{"compound": "GeSbTe2Se", "space_group": "#36", "method": "r²SCAN+rVV10", "ΔH_f [eV atom⁻¹]": -0.11}
{"compound": "Te3Se", "space_group": "C2/m", "method": "r²SCAN+rVV10", "ΔH_f [eV atom⁻¹]": 0.08}
{"compound": "Pr2Ni2Ag", "space_group": "#65", "method": "r2SCAN", "ΔH_f [eV atom⁻¹]": -0.28}
{"compound": "Mg2GaPN4", "space_group": "#7", "method": "r2SCAN", "ΔH_f [eV atom⁻¹]": -1.01}
{"compound": "Dy2NiSb4", "space_group": "#115", "method": "r²SCAN+rVV10", "ΔH_f [eV atom⁻¹]": -0.86}
{"compound": "AgHg2BS4", "space_group": "#31", "method": "r²SCAN+rVV10", "ΔH_f [eV atom⁻¹]": -0.28}
{"compound": "Cs3CoBr5", "space_group": "I4/mcm", "method": "r²SCAN+rVV10", "ΔH_f [eV atom⁻¹]": -1.62}
{"compound": "GdPdIn", "space_group": "#62", "method": "r2SCAN", "ΔH_f [eV atom⁻¹]": -0.83}
{"compound": "NdNi2Ge2", "space_group": "#139", "method": "r2SCAN", "ΔH_f [eV atom⁻¹]": -0.71}
{"compound": "Y7ZrNb8O32", "space_group": "#1", "method": "r²SCANh", "ΔH_f [eV atom⁻¹]": -3.44}
{"compound": "RhBe8Sn3Si4As16", "space_group": "I-4", "method": "r²SCANh", "ΔH_f [eV atom⁻¹]": -0.24}
{"compound": "BiSb15Br48", "space_group": "#8", "method": "HSE06+D3", "ΔH_f [eV atom⁻¹]": -0.63}
{"compound": "Mg3Ta4O12F2", "space_group": "#166", "method": "r2SCAN", "ΔH_f [eV atom⁻¹]": -3.05}
{"compound": "Ti5NbC3", "space_group": "C2/m", "system": "no spin", "method": "r2SCAN", "ΔH_f [eV atom⁻¹]": -0.70}
{"compound": "Cu7Ge3", "space_group": "#12", "method": "r2SCAN", "ΔH_f [eV atom⁻¹]": 0.09}
{"compound": "Ba3Si2As4", "space_group": "#15", "method": "r²SCAN+rVV10", "ΔH_f [eV atom⁻¹]": -1.00}
{"compound": "LaScNiP2", "space_group": "P63mc", "method": "r2SCAN", "ΔH_f [eV atom⁻¹]": -1.49}
{"compound": "CsBaFe4As4", "space_group": "#65", "method": "r2SCAN", "ΔH_f [eV atom⁻¹]": -0.51}
{"compound": "β-Ta3Ge", "method": "r²SCAN+rVV10", "ΔH_f [eV atom⁻¹]": -0.34}
{"compound": "La2InO2", "space_group": "#139", "method": "PBEsol", "ΔH_f [eV atom⁻¹]": -2.44}
{"compound": "PrCu2Al", "space_group": "#63", "method": "r2SCAN", "ΔH_f [eV atom⁻¹]": -0.28}
{"compound": "ScTe3", "space_group": "#63", "method": "r²SCAN+rVV10", "ΔH_f [eV atom⁻¹]": -0.81}
{"compound": "CdInON", "space_group": "#29", "method": "r2SCAN", "ΔH_f [eV atom⁻¹]": -0.65}
{"compound": "K2V3O8", "space_group": "#100", "method": "r²SCAN+U", "ΔH_f [eV atom⁻¹]": -2.46}
{"compound": "UWSi", "space_group": "#62", "method": "r2SCAN", "ΔH_f [eV atom⁻¹]": -0.30}
{"compound": "Cu3Ni4SnV16O48", "space_group": "C2", "method": "HSE06", "ΔH_f [eV atom⁻¹]": -2.14}
{"compound": "Zr3AlC2 MAX phase", "method": "r2SCAN", "ΔH_f [eV atom⁻¹]": -0.85}
{"compound": "ordered TmGe0.75Si0.25", "space_group": "#25", "method": "r2SCAN", "ΔH_f [eV atom⁻¹]": -0.93}
{"compound": "2H delafossite silver aluminate", "method": "r²SCAN+U+rVV10", "ΔH_f [eV atom⁻¹]": -2.25}
{"compound": "AuIn5Se8", "space_group": "#111", "method": "r²SCANh", "ΔH_f [eV atom⁻¹]": -0.64}
{"compound": "CaSnSiO5", "space_group": "#15", "method": "r2SCAN", "ΔH_f [eV atom⁻¹]": -2.75}
{"compound": "calcium diselenite", "space_group": "#61", "method": "HSE06", "ΔH_f [eV atom⁻¹]": -1.46}